First-principles data

AgCuSc2O4 (space group P-6m2, No. 187)
functional: r2SCAN
mean electron effective mass: 1.00 electron masses

AuGeP (space group R3m, No. 160)
functional: r2SCAN
mean electron effective mass: 0.18 electron masses

Ba6Ti5S15F (space group C222_1, No. 20)
functional: r2SCAN
mean electron effective mass: 3.50 electron masses

CsFeScTe3 (space group P2_1/m, No. 11)
functional: r2SCAN+rVV10
mean electron effective mass: 5.10 electron masses

C9H8BrN3O (space group P-1, No. 2)
functional: r2SCAN+rVV10
mean electron effective mass: 11.00 electron masses

Ag2NiAlF7 (space group Imma)
functional: r2SCAN+U
mean electron effective mass: 0.57 electron masses

K2PrI5 (space group Pnma)
functional: r2SCAN+rVV10
mean electron effective mass: 2.30 electron masses

SnF3 (space group P42/mcm)
functional: r2SCAN
mean electron effective mass: 0.56 electron masses